Hf3ZrTi4Ge4 (Amm2) by DFT-r2SCAN => volume 17.7 Å³ per atom
Rh2Ru (I4/mmm), (001) surface, t_film = 22.7 Å by DFT-HSE06 => density of states within about 0.2 eV of the Fermi level 0.786 states/eV per atom
Ga4Zn3PtBa2 (P-4m2), Ag_{Pt} center, 1/4 substitution by DFT-r2SCAN => lattice constant a 4.507 Å, lattice constant c 10.80 Å, mean distance from the doped site to its 4 nearest neighbours 2.698 Å, change in volume per atom 0.742 %
WTaS2Se2, Br_{Se} center (next to 1 Ta and 2 W) in a sheet, 1/12 substitution by rMS-RPBEl (remark: doubtful) => work function 5.57 eV
InAg3Mg2 (Cmmm) by r2SCAN-L => density of states within about 0.4 eV of the Fermi level 0.226 states/eV per atom
Rh6Mn2B (Fm-3m), (111) surface, t_film = 13.4 Å by DFT-r2SCAN => mean distance to the nearest neighbour 2.188 Å, distance between the film's outermost nuclei 11.32 Å, shortest distance between two atoms 2.010 Å
zinc cyanamide (C2) by DFT-r2SCAN => lattice constant a 10.32 Å, lattice constant b 8.775 Å, lattice constant c 5.427 Å
InBaLiCl6 (P312), Se_{Cl} center, 5.56% Se doping by AM05 => net spin moment of the cell 1 μB, largest spin moment on one atom 0.536 μB
half-Heusler TiPtGe (F-43m) by RS-DDH => theoretical widest gap near the Fermi level 1.293 eV, theoretical gap between filled and empty levels 1.293 eV
Co4HfY (F-43m), neutral V_{Co} center, 24-atom simulation cell by DFT-r2SCAN (remark: doubtful: two programs disagree under PBEsol) => net spin moment of the cell 14.44 μB
Sc4AsTe4 (I4/m) by BEEF-vdW => density of states within about 0.4 eV of the Fermi level 0.462 states/eV per atom
Pb4Li4YGdCa2 (C2/m) by DFT-PBEsol => density of states within about 0.4 eV of the Fermi level 0.476 states/eV per atom, spin polarisation near the Fermi level -14.25 %, shear modulus (Hill average) 30.44 GPa, Young's modulus (Hill average) 72.26 GPa, highest zone-centre vibration of the computed cell 383.8 cm⁻¹, largest spin moment on one atom 7.039 μB
GaAlCoIr2HfTi2 (I212121) by DFT-HSE06 => density of states within about 0.4 eV of the Fermi level 0.375 states/eV per atom, energy of mixing from Ti2HfIr2CoAl2 and Ti2HfIr2CoGa2 in the P-4m2 structure -0.541 meV/atom
B2InP2As (Pmm2) by DFT-PBEsol => density of states within about 0.4 eV of the Fermi level 0.139 states/eV per atom
AlBN2 (P3m1), neutral N vacancy (next to 1 B), 36-atom cell, from the pure elements by PBEsol+D3(BJ) (remark: doubtful: it includes the strain energy of another functional's geometry) => formation energy 4.73 eV
PdPt3 (P63/mmc), (0001) surface, t_film = 7.0 Å by MACE-MPA-0 (machine-learned potential) => surface energy 1.36 J/m²
ordered CoAl1.5Ga0.5 (Pn-3m) by DFT-PBEsol => formation energy -0.27 eV per atom
Cu2Ni5Ti (I4/mmm), (100) surface, t_film = 3.6 Å by DFT-HSE06 => theoretical band gap 0.00 eV
GaHg2CsSe4 (I222), (001) surface, t_film = 13.7 Å by DFT-r2SCAN => ionization potential 5.75 eV
AuKS3 (C2/c), neutral V_{K} center, 30-site supercell, all Δμ = 0 relative to the elemental phases by DFT-r2SCAN => formation energy 3.54 eV
AlPdZr2 (P4/mmm), (110) surface, t_film = 8.5 Å by DFT-HSE06 => density of states within about 0.2 eV of the Fermi level 0.710 states/eV per atom
NiGeO3 (R-3), (0001) surface, 9.1 Å film by vdW-DF-cx => electron affinity 4.48 eV
Ga2Zr4Se3S5 (Cm) by DFT-PBEsol => density of states within about 0.4 eV of the Fermi level 0.332 states/eV per atom, energy of mixing from Zr2GaSe4 and Zr2GaS4 in the P2/m structure 1.132 meV/atom
LaPt4Ag (F-43m), Pd substituting for Pt, 1 in 16 by DFT-HSE06 => substitution energy 0.26 eV
MoMgN2 (P63/mmc), As_{Mg} center, 1/8 substitution by r2SCAN+D3(BJ) => substitution energy 6.98 eV
L21 GaCo2Fe, Zn_{Fe} center, 1/8 substitution by TASK => density of states within about 0.4 eV of the Fermi level 0.564 states/eV per atom, spin polarisation near the Fermi level -37.68 %, net spin moment of the cell 39.29 μB, largest spin moment on one atom 3.057 μB
Hg3CdS2Te2 (Amm2), neutral V_{Te} center (next to 4 Hg), 32-atom simulation cell by DFT-r2SCAN => mean outward shift of the defect site's first shell of neighbours -0.109 Å, largest shift of a host atom 0.842 Å
Bi5Ba8Se (I-4) by N12 => density of states within about 0.4 eV of the Fermi level 0.671 states/eV per atom
HgCs (P-1), Zn_{Hg} center (9-fold site), 1/16 substitution by DFT-r2SCAN => substitution energy 0.80 eV
A15 tungsten, Hf_{W} center (12-fold site), 1/32 substitution by r2SCAN+rVV10 => density of states within about 0.4 eV of the Fermi level 0.437 states/eV per atom
CuAu4 (I4/m) by EAM (force field) => shear modulus (Hill average) 17.18 GPa, Young's modulus (Hill average) 50.09 GPa, Poisson's ratio (Hill average) 0.458, longitudinal speed of sound in a polycrystal 3.489 km/s, transverse speed of sound in a polycrystal 0.973 km/s, elastic Debye temperature 132.3 K
AgBa2Si (R3m) by DFT-PBEsol => density of states within about 0.2 eV of the Fermi level 0.680 states/eV per atom, mean Fermi velocity 2.643 10⁵ m/s, shear modulus (Hill average) 7.63 GPa, Young's modulus (Hill average) 19.64 GPa, elastic constant C11 49.70 GPa, elastic constant C12 9.21 GPa